Crystal	Space group	System	Functional	Remark	Result
SiCl on Si-terminated tetragonal MoSi2(112) with 14.5 preadsorbed O atoms per nm²	-	cell cross-section 1.24 nm^2	RPBE//rev-vdW-DF2	the same calculation in rev-vdW-DF2 missed its lab check on clean surfaces; the surface itself rearranges; the layer rearranges into a higher form than its reference, and a lower one may exist; the layer has a lower arrangement that the search missed; may include a further rebuilding of the surface	formation energy w.r.t. SiH4(g) + HCl(g) + H2(g) 0.48 eV; weakening of adsorption relative to the clean surface (positive if weaker) 1.09 eV
Hf(NEt2)4 adsorbed on Mo(110), with half a layer of O in threefold hollows (2×1)	-	coverage 0.55 per nm², intact	r²SCAN+rVV10	at best metastable, as a reacted form is lower in r2SCAN+rVV10	E_def(surface) 0.98 eV; deformation energy of the adsorbate 2.67 eV; E_int between the deformed adsorbate and surface -5.81 eV; non-local van der Waals contribution to the adsorption energy -1.73 eV
aqueous conversion of [Sn(C2H6O7P2)(H2O)3] (roughly square pyramidal, singlet, ligand bound by 2 phosphoryl O, protonated at alcohol O and phosphoryl O ×2) to [Sn(C2H6O7P2)(H2O)] (seesaw, singlet, ligand bound by 1 alcohol OH and 2 phosphoryl O, protonated at coordinated alcohol O and phosphoryl O ×2)	-	balanced by liquid water; ligand, in any protonation state: 1-hydroxyethane-1,1-diphosphonate	LC-ωPBE-D3(BJ)/SMD//B3LYP-D4 with no outer waters	not checked against measurements	standard Gibbs energy change (ΔG°, 25 °C) -14.6 kJ mol⁻¹
sphalerite-type GaN with Y occupying 50% of the cation sublattice	-	fully relaxed, single Ga24Y24N48 SQS	DFT (r2SCAN)	not checked against measurements	a 4.876 Å
cyclo[C(CHCH2)CHCHCHCH]* → cyclo[C(CHCH)CHCHCHCH]* + H* on Ru(10-11)	-	-	rev-vdW-DF2	-	length of the breaking C-H bond in the transition state 1.63 Å; imaginary frequency of the transition state (magnitude, rigid slab) 807 cm-1; q_ads(TS), net Bader charge -0.77 e; ZPE correction to the forward barrier -0.13 eV
gaseous RuH2F	-	name: fluorodihydridoruthenium	binary-encounter-Bethe (BEB) theory on Hartree-Fock orbitals with an ωB97M-V threshold	not checked against measurements; Hartree-Fock's electronic state may differ from DFT's; a species has a lower, rearranged form	total EI cross section (70 eV) 6.99 Å²; total EI cross section (100 eV) 7.02 Å²; total EI cross section (200 eV) 5.94 Å²; total EI cross section (500 eV) 3.70 Å²; total EI cross section (1000 eV) 2.30 Å²
polar orthorhombic (Pca21) ZrO2 with Ti on 12.5% of the cation sites	-	(111) film at 0% biaxial strain, one quasi-random Zr28Ti4O64 cell	r²SCAN+rVV10	-	volumetric mass density 5.870 g/cm³; effective polar optical phonon frequency 280 cm-1
a bilayer of α-In2Se3 (fourfold side down) on α-In2Se3 (fourfold side up) midway between AcBbA BaAcB and AcBbA CbBaC stacking	-	sites lettered from the bottom, anions in capitals	HSE06-D3(BJ) on r²SCAN+rVV10 geometries	not checked against measurements; sensitive to the layer spacing, which this method didn't relax	energy relative to AcBbA BaAcB stacking 24.70 meV per unit cell
gas-phase dissociative ionization e⁻ + BMe(OtBu) → B(OtBu) + CH3⁺ + 2 e⁻	-	-	CCSD(T)//ωB97X-D3(BJ)	not checked against measurements	thermochemical onset at 0 K 12.03 eV
gas-phase ligand exchange Ir(EtCp)(cod) + Al(CH3)3 → Ir(CH3)(cod) + Al(EtCp)(CH3)2	-	cod: 1,5-cyclooctadiene	transition-state theory with Eckart tunneling on ωB97M-V//ωB97X-D3(BJ)	not checked against measurements	log10(k∞/cm³ molecule⁻¹ s⁻¹) at 100 °C -34.3; log10(k∞/cm³ molecule⁻¹ s⁻¹) at 200 °C -28.7; log10(k∞/cm³ molecule⁻¹ s⁻¹) at 300 °C -25.7; log10(k∞/cm³ molecule⁻¹ s⁻¹) at 400 °C -24.1
gas-phase dissociation InMe(AsH3)⁻ → In(AsH3) + CH3⁻	-	-	ωB97M-V//ωB97X-D3(BJ)	not checked against measurements; more diffuse functions might bind the anion more	energy of dissociation at 0 K 2.39 eV
gas-phase reaction Sn(dmamp)2 + H2O → Sn(OH)(dmamp) + Hdmamp	-	dmamp: 1-dimethylamino-2-methyl-2-propoxo	ωB97M(2)//PBE0-D3(BJ)	not checked against measurements	ΔH_rxn at 298 K 37.4 kJ mol⁻¹
an intermediate of the gas-phase ligand exchange TiF4 + AlH(CH3)2 → TiHF3 + Al(CH3)2F	-	singlet, with both the old and the new bonds	PBE0-D3(BJ)//ωB97X-D3(BJ)	not checked against measurements	ΔH(298 K) relative to separated reactants -96.5 kJ mol⁻¹
hydroxylated m-ZrO2(-111) with 4.5 bridging OH/nm²	-	Hf(NO3)4 adsorbed, surface cell area 1.33 nm², p = 10 Pa	transition-state theory on HSE06-D3(BJ)//r²SCAN+rVV10	not checked against measurements; includes a rearrangement of the surface; the adsorbed molecule has a nearly broken bond	log10 θeq of the intact molecule at 250 °C, neglecting reactions 0.0
H2Li2Pt	Immm	r2SCAN-relaxed structure, a < b < c	r²SCAN + SOC	-	resistivity–mean free path product for transport along a, constant-λ approximation 16.7 ×10⁻¹⁶ Ω m²; ρλ along the b axis at constant λ 23.0 ×10⁻¹⁶ Ω m²; ρλ along the c axis at constant λ 485 ×10⁻¹⁶ Ω m²; constant-mean-free-path ρλ (harmonic mean over the three principal axes) 28.5 ×10⁻¹⁶ Ω m²
non-crystalline InGaZnO4 formed by cooling at 3 kelvin per picosecond	-	O atom (bonded to 1 In, 2 Ga and 1 Zn at 1.88 to 2.41 Å), pristine, quenched model 8	r²SCAN with semicore states	such values missed their lab check; a learned potential made the glass	NQCC C_Q for ¹⁷O 4.18 MHz
gaseous YH2(OH)	-	name: dihydrido(hydroxo)yttrium	ωB97M-V//ωB97X-D3(BJ)	not checked against measurements	vertical IE 9.15 eV; adiabatic ionization potential with rearrangement of the cation 7.16 eV; VEA 0.27 eV; EA (adiabatic) 0.53 eV; E(neutral) − E(anion) at the anion's equilibrium geometry 0.68 eV
gas-phase reaction [GaMe2(NMe2)]2 → 2 GaMe2(NMe2)	-	-	ωB97M-V//PBE0-D3(BJ)	not checked against measurements	dissociation enthalpy at 298 K 188.3 kJ mol⁻¹; reaction Gibbs free energy at 298 K and 1 bar 122 kJ mol⁻¹; reaction Gibbs free energy at 500 K and 1 bar 80 kJ mol⁻¹; reaction Gibbs free energy at 700 K and 1 bar 40 kJ mol⁻¹
carbon–iodine neutral-atom pair in isolation	-	lowest electronic state found, unrestricted calculation	scalar-relativistic MP2	unlike r2SCAN's	net number of unpaired electrons at 1 Å 1
gaseous ZrCl3(OSiMe3)	-	name: trichloro(trimethylsiloxo)zirconium	binary-encounter-Bethe (BEB) theory on Hartree-Fock orbitals with an ωB97M-V threshold	not checked against measurements; Hartree-Fock's electronic state may differ from DFT's	Maxwellian electron-impact ionization rate coefficient at Te = 2 eV 3.3e-16 m³/s; Maxwellian electron-impact ionization rate coefficient at Te = 3 eV 3.5e-15 m³/s; Maxwellian electron-impact ionization rate coefficient at Te = 5 eV 2.7e-14 m³/s; Maxwellian electron-impact ionization rate coefficient at Te = 10 eV 1.6e-13 m³/s
dissociation of an isolated SnCl4(NH3) molecule into SnCl3(NH3) and Cl⁻ upon capture of a free electron	-	-	r²SCAN-D4//ωB97X-D3(BJ)	not checked against measurements	thermochemical onset at 0 K -0.25 eV
GaN	-	Fe at an interstitial site (Fe_i), charge +1, spin 3/2, about C3v symmetry, nucleus: Ga with 4 N at 1.92 to 2.01 Å and 1 Fe at 2.53 Å, 2.53 Å from the atom with the most spin, mean of 3 alike	PBEsol on HSE06 geometries	the sign means little, as η is near 1	⁶⁹Ga quadrupolar coupling constant CQ -17.7 MHz
pristine NiAl(110)	-	surface Al atom (bonded to 6 Ni and 2 Al, and to N of the adsorbate; 0.2 Å above the adsorbate-free surface's top heavy atom) beside intact adsorbed tBuNH2, adsorbate coverage of 1.08 per nm²	PBEsol ΔSCF on r²SCAN+rVV10 geometries	its lab check passed, but had no case like this	Al 2p3/2 chemical shift referenced to the substrate's own Al 2p3/2 line 0.37 eV
amorphous Ga2O3	-	O atom (bonded to 3 Ga; 3.95 Å from the defect) at interstitial H (charge -1; as a hydroxyl; nearest metals Ga at 2.4 Å, Ga at 2.7 Å, Ga at 2.8 Å, Ga at 2.9 Å and Ga at 3.1 Å)	LAK on r²SCAN geometries	such values missed their lab check; a learned potential made the glass; metals trap two of the electrons, and in HSE06 such forms are almost never as stable as charge +1	NQCC C_Q for ¹⁷O 4.73 MHz